{"formula": "NaFeAs2O6", "sg": "R3", "xc": "HSE", "remark": "not the ground state", "density [g/cm³]": 4.282, "mean distance to the nearest neighbour [Å]": 1.844, "lattice constant a [Å]": 5.062, "lattice constant c [Å]": 17.02, "mean distance from the As site to its 6 nearest neighbours [Å]": 2.212}
{"formula": "LaCuGa", "sg": "P63/mmc", "xc": "GGA-PBEsol", "density [g/cm³]": 7.089, "mean distance to the nearest neighbour [Å]": 2.754, "lattice constant a [Å]": 4.408, "lattice constant c [Å]": 7.577, "mean distance from the Cu site to its 3 nearest neighbours [Å]": 2.545}
{"formula": "MnSn2", "sg": "I4/mmm", "xc": "GGA-PBEsol", "remark": "not the ground state", "density [g/cm³]": 7.771, "mean distance to the nearest neighbour [Å]": 2.851, "lattice constant a [Å]": 3.190, "lattice constant c [Å]": 12.28, "mean distance from the Sn site to its 10 nearest neighbours [Å]": 3.113}
{"formula": "Ir7Pb", "sg": "Fm-3m", "xc": "r²SCAN", "density [g/cm³]": 21.21, "mean distance to the nearest neighbour [Å]": 2.780, "lattice constant a [Å]": 7.864, "mean distance from the Pb site to its 12 nearest neighbours [Å]": 2.780}
{"formula": "Cr3Cu", "sg": "Cmmm", "xc": "r²SCAN", "density [g/cm³]": 8.006, "mean distance to the nearest neighbour [Å]": 2.419, "lattice constant a [Å]": 2.866, "lattice constant b [Å]": 3.896, "lattice constant c [Å]": 8.154, "mean distance from the Cr site to its 14 nearest neighbours [Å]": 2.612}
{"formula": "Na3WO4", "sg": "I-42m", "xc": "r²SCAN", "density [g/cm³]": 4.409, "mean distance to the nearest neighbour [Å]": 2.021, "lattice constant a [Å]": 5.523, "lattice constant c [Å]": 7.822, "mean distance from the W site to its 4 nearest neighbours [Å]": 1.841}
{"formula": "SrCuMnGe2", "sg": "C2", "xc": "GGA-PBEsol", "remark": "not the ground state", "density [g/cm³]": 6.429, "mean distance to the nearest neighbour [Å]": 2.578, "lattice constant a [Å]": 5.837, "lattice constant b [Å]": 17.73, "lattice constant c [Å]": 6.009, "β of the conventional cell [°]": 118.9}
{"formula": "LiNCO", "sg": "R3m", "xc": "r²SCAN", "density [g/cm³]": 1.888, "mean distance to the nearest neighbour [Å]": 1.431, "lattice constant a [Å]": 3.236, "lattice constant c [Å]": 14.25, "mean distance from the Li site to its 6 nearest neighbours [Å]": 2.210}
{"formula": "Y3PdNiCuIn3", "sg": "P-6", "xc": "r²SCAN", "density [g/cm³]": 7.425, "mean distance to the nearest neighbour [Å]": 2.821, "lattice constant a [Å]": 7.575, "lattice constant c [Å]": 3.779, "mean distance from the In site to its 12 nearest neighbours [Å]": 3.108}
{"formula": "Sn3Cu2AgS8", "sg": "R-3m", "xc": "r²SCAN", "density [g/cm³]": 4.668, "mean distance to the nearest neighbour [Å]": 2.375, "lattice constant a [Å]": 7.390, "lattice constant c [Å]": 19.12, "mean distance from the Sn site to its 6 nearest neighbours [Å]": 2.580}
{"formula": "Pb2SnHgS4", "sg": "P2/m", "xc": "r²SCAN", "density [g/cm³]": 7.263, "mean distance to the nearest neighbour [Å]": 2.868, "lattice constant a [Å]": 7.133, "lattice constant b [Å]": 4.110, "lattice constant c [Å]": 7.159, "β of the conventional cell [°]": 110.1}
{"formula": "FeCo5Cd2", "sg": "I4/mmm", "xc": "GGA-PBEsol", "density [g/cm³]": 9.453, "mean distance to the nearest neighbour [Å]": 2.472, "lattice constant a [Å]": 3.984, "lattice constant c [Å]": 12.74, "mean distance from the Cd site to its 14 nearest neighbours [Å]": 2.822}
{"formula": "W", "sg": "I4/mmm", "xc": "GGA-PBEsol", "density [g/cm³]": 19.06, "mean distance to the nearest neighbour [Å]": 2.666, "lattice constant a [Å]": 2.666, "lattice constant c [Å]": 4.507, "mean distance from the W site to its 12 nearest neighbours [Å]": 2.847, "observed": "W (cubic, Im-3m): density 19.3 g/cm³"}
{"formula": "Ag4PbGeS6", "sg": "Cm", "case": "at 8 gigapascals", "xc": "GGA-PBEsol", "density [g/cm³]": 6.814, "mean distance to the nearest neighbour [Å]": 2.344, "mean distance from the Pb site to its 4 nearest neighbours [Å]": 2.851}
{"formula": "Ag2CuInS4", "sg": "Fmm2", "xc": "r²SCAN", "density [g/cm³]": 4.948, "mean distance to the nearest neighbour [Å]": 2.345}
{"formula": "Ti5TeS3", "sg": "Cm", "xc": "r²SCAN", "density [g/cm³]": 4.871, "mean distance to the nearest neighbour [Å]": 2.494, "lattice constant a [Å]": 13.47, "lattice constant b [Å]": 3.442, "lattice constant c [Å]": 9.257, "β of the conventional cell [°]": 132.6}
{"formula": "HgZn2SeTe2", "sg": "P3m1", "xc": "r²SCAN", "density [g/cm³]": 6.390, "mean distance to the nearest neighbour [Å]": 2.621, "lattice constant a [Å]": 4.322, "lattice constant c [Å]": 10.69, "mean distance from the Hg site to its 4 nearest neighbours [Å]": 2.746}
{"formula": "Ti5Ir3", "sg": "Im-3m", "xc": "r²SCAN", "density [g/cm³]": 11.30, "mean distance to the nearest neighbour [Å]": 2.690, "lattice constant a [Å]": 6.212, "mean distance from the Ir site to its 8 nearest neighbours [Å]": 2.690}
{"formula": "WBi2", "sg": "I4/mcm", "xc": "r²SCAN", "density [g/cm³]": 13.91, "mean distance to the nearest neighbour [Å]": 2.965, "lattice constant a [Å]": 7.136, "lattice constant c [Å]": 5.644, "mean distance from the Bi site to its 5 nearest neighbours [Å]": 3.067}
{"formula": "ZrB12", "sg": "Fm-3m", "case": "+1% biaxial strain in the (001) plane", "xc": "r²SCAN", "density [g/cm³]": 3.579, "mean distance to the nearest neighbour [Å]": 1.770, "shortest distance from Zr to its first shell of neighbours [Å]": 2.739, "longest distance from Zr to its first shell of neighbours [Å]": 2.772, "strain normal to the (001) plane [%]": -0.487, "observed": "unstrained ZrB12 (cubic, Fm-3m): density 3.63 g/cm³ (from X-rays)"}
{"formula": "TaCo", "sg": "Pm-3m", "case": "-3% biaxial strain in the (001) plane", "xc": "GGA-PBEsol", "remark": "not the ground state", "density [g/cm³]": 14.26, "mean distance to the nearest neighbour [Å]": 2.633, "shortest distance from Ta to its first shell of neighbours [Å]": 2.633, "longest distance from Ta to its first shell of neighbours [Å]": 2.633, "strain normal to the (001) plane [%]": 5.981}
{"formula": "Sc3PO2", "sg": "C2/c", "xc": "r²SCAN", "density [g/cm³]": 4.006, "mean distance to the nearest neighbour [Å]": 2.293, "lattice constant a [Å]": 5.828, "lattice constant b [Å]": 10.20, "lattice constant c [Å]": 5.817, "β of the conventional cell [°]": 108.4}
{"formula": "double perovskite K2LiAlH6", "xc": "HSE", "density [g/cm³]": 1.663, "mean distance to the nearest neighbour [Å]": 2.008, "lattice constant a [Å]": 7.786, "mean distance from the K site to its 12 nearest neighbours [Å]": 2.758, "observed": "K2LiAlH6 (R-3m): density 1.571 g/cm³"}
{"formula": "BaSrHfS4", "sg": "P21/m", "xc": "HSE", "density [g/cm³]": 4.302, "mean distance to the nearest neighbour [Å]": 2.563, "lattice constant a [Å]": 7.120, "lattice constant b [Å]": 7.017, "lattice constant c [Å]": 8.630, "β of the conventional cell [°]": 107.8}